Calculated properties

The (101) surface plane of tetragonal intermetallic Co₄Ni (I4/m) (terminated by Co over Co and Ni) was studied in r2SCAN, where its tensile surface stress averaged over directions equals 1.1 N/m.

Within r2SCAN, the (101) surface plane of tetragonal intermetallic SmCoGa₅ (P4/mmm) (terminated by half a layer of Sm over Ga) is found to have a tensile surface stress averaged over directions of 1.6 N/m.

Within r2SCAN, the (100) surface of GdB6 (Pm-3m) (ending in half a plane of Gd over B) is found to have a tensile surface stress averaged over directions of 0.9 N/m.

Within r²SCAN+rVV10, the (100) surface plane of monoclinic GaBa₂GeN (P2₁/m) (terminated by BaN over Ba) is found to have a tensile surface stress averaged over directions of 1.1 N/m.

Within r2SCAN, the (011) surface of Ca2Pd2Ag (Immm) (ending in Ca over Pd) is found to have a tensile surface stress averaged over directions of 0.8 N/m.

The (-111) surface of C13H13AgN4O3S (P-1) (ending in half a plane of H over CH) was studied in r²SCAN+rVV10, where its tensile surface stress averaged over directions equals 0.0 N/m.

The (103) surface plane of Nd2CuO4-type PdLa₂O₄ (terminated by half a layer of O over O and La) was studied in r2SCAN, where its tensile surface stress averaged over directions equals 1.2 N/m.

Within r2SCAN, the (010) surface plane of orthorhombic intermetallic Pt₅Al₃ (Pbam) (terminated by Pt over Al) is found to have a tensile surface stress averaged over directions of 1.9 N/m.

Within r2SCAN, the (105) surface plane of tetragonal intermetallic Sc₅NiZn₄ (P4/mmm) (terminated by Sc₅NiZn₄ over Sc₅NiZn₄) is found to have a tensile surface stress averaged over directions of 1.5 N/m.

The (111) surface plane of triclinic Cu₂C₃S₃ (P-1) (terminated by Cu over Cu₂C₆S₆) was studied in r2SCAN, where its tensile surface stress averaged over directions equals 0.2 N/m.

The (10-10) surface plane of hexagonal terbium trihydride (terminated by H over TbH₂) was studied in r2SCAN, where its tensile surface stress averaged over directions equals 0.2 N/m.

Within r2SCAN, the (10-10) surface plane of hexagonal Zr₃C₂S (P6₃/mmc) (terminated by 0.5 S (out of ZrS) over Zr (out of ZrC), C (out of ZrC), ZrS₀.₅ (out of ZrS) and ZrC) is found to have a tensile surface stress averaged over directions of 2.3 N/m.

The (10-11) surface of GeSiTe3 (P-31m) (ending in Te over Ge) was studied in r²SCAN+rVV10, where its tensile surface stress averaged over directions equals 0.2 N/m.

Within r²SCAN+rVV10, the (110) surface of MgCdTe2 (Pmn21) (ending in MgCdTe2 over MgCdTe2) is found to have a tensile surface stress averaged over directions of 0.2 N/m.

Within r2SCAN, the (111) surface plane of cubic intermetallic Ag₃Sn (Fm-3m) (terminated by half a layer of Sn over Ag) is found to have a tensile surface stress averaged over directions of 2.0 N/m.

Within r2SCAN, the (101) surface of Ru5Al4Ge (P4/mmm) (ending in half a plane of RuGe over RuAl) is found to have a tensile surface stress averaged over directions of 1.2 N/m.